Computed values

Formula, System, Functional, Remark, Total energy relative to the ferroelectric orthorhombic phase (Pca21) [meV per formula unit]
"antipolar orthorhombic (Pbca) ZrO2 with Y on 12.5% of the cation sites and compensating vacancies on 3.12% of the O sites, with the dopants filling adjacent cation planes in turn, normal to the polar phase's c axis", "stress-free, Zr28Y4O62 cell", PBEsol, not checked against measurements; the polar phase is strongly distorted, -0.7
"antipolar orthorhombic (Pbca) ZrO2 doped with 6.25 cat.% Ga, charge-compensated by oxygen vacancies on 1.56% of the O sites", "stress-free, one quasi-random Zr30Ga2O63 cell", r2SCAN, not checked against measurements, 9.0
Dy-doped tetragonal (P42/nmc) HfO2 with Dy on 12.5% of cation sites and compensating vacancies on 3.12% of O sites, "stress-free, one quasi-random Hf28Dy4O62 cell", HSE06 on r²SCAN+rVV10 geometries, "the same calculation in r2SCAN+rVV10 missed its lab check; the tetragonal cell is distorted, and is tetragonal only on average", -9.3
non-polar orthorhombic HfO2 (space group Pbcn) doped with 3.12 cat.% Sn, "stress-free, one quasi-random Hf31SnO64 cell", LDA, not checked against measurements, 110.9
t-HfO2 (space group P42/nmc) co-doped with 3.12% La and 3.12% Al on cation sites plus 1.56% compensating V_O per O site, "stress-free, one quasi-random Hf30LaAlO63 cell", PBEsol, "the same calculation in r2SCAN+rVV10 missed its lab check; the tetragonal cell is distorted, and is tetragonal only on average", 7.9
"antipolar orthorhombic (Pbca) ZrO2 with La on 12.5% of the cation sites, Ce on 6.25% of the cation sites and compensating vacancies on 3.12% of the O sites", "stress-free, one quasi-random Zr26La4Ce2O62 cell", r2SCAN, not checked against measurements; the polar phase is strongly distorted; the antipolar phase is strongly distorted, 7.2
"Ga-Ta co-doped m-Hf0.5Zr0.5O2 (P21/c), 6.25 cat% Ga and 6.25 cat% Ta", "stress-free, one quasi-random Hf14Zr14Ga2Ta2O64 cell", r2SCAN, not checked against measurements, -51.7
"baddeleyite-type (P21/c) Hf0.5Zr0.5O2 with 12.5% Nb substitution and 3.12% charge-compensating vacancies, both as a share of cation sites", "stress-free, one quasi-random Zr14Hf13Nb4O64 cell", LDA, not checked against measurements, -52.1
antipolar Pbca phase of ZrO2 with 6.25% C substitution on the cation sublattice, "stress-free, one quasi-random Zr30C2O64 cell", HSE06 on r²SCAN+rVV10 geometries, not checked against measurements, 0.9
"P42/nmc tetragonal HfO2:(Y,F), Y on 3.12% of cation sites, F on 1.56% of anion sites", "stress-free, one quasi-random Hf31YO63F cell", LDA, the same calculation in r2SCAN+rVV10 missed its lab check, 65.6
monoclinic polymorph of Hf0.75Zr0.25O2 (space group P21/c), "stress-free, one quasi-random Hf24Zr8O64 cell", r²SCAN+rVV10, not checked against measurements, -41.5
P21/c monoclinic phase of HfO2 with Mn dopants at 6.25% of cation sites and charge-neutralizing O vacancies at 3.12% of sites, "stress-free, one quasi-random Hf30Mn2O62 cell", r²SCAN+rVV10, not checked against measurements, -41.0